First-principles data

formula & space group & theory & result \\
\hline
Nb$_{2}$MoSi$_{2}$ & P4/mbm, tetragonal & DFT-r2SCAN & total magnetic moment per atom 0.00 μ_B/atom \\
CdMnGeO$_{4}$ & P4$_{1}$22, tetragonal & r2SCAN+U+rVV10 & D$_{calc}$ 6.09 g/cm3; signed distance to the hull of all other phases (positive above) 9 meV per atom \\